Simulation summary

B5P2AsSb2 (R3m), Sn(Sb) (site 2 of 2), on 1 of 6 sublattice sites | optB88-vdW (remark: doubtful: it includes the strain energy of another functional's geometry) | substitution energy E_sub 0.5 eV
Cu2Ni (P-3m1), (10-10) surface plane, film 10.8 angstroms in thickness | GGA-PBEsol | near-Fermi-level density of states (DOS, window half-width ≈ 0.2 eV) 0.699 states/eV per atom
HfLi2Cs2Se4 (C222) | HSE | a-axis length 6.398 Å | length of lattice vector b 14.40 Å | c 6.373 Å
CdAgNaSe2 (P3m1), (11-20) surface plane, film 8.7 angstroms in thickness | GGA-PBEsol | electron affinity 3.8 eV